DFT results

CsCaInS3 (space group Cmcm) | r²SCAN+rVV10 | first-neighbor distance r(In–S) 2.41 Å | first-neighbor distance r(Ca–S) 2.85 Å | first-neighbor distance r(Cs–S) 3.53 Å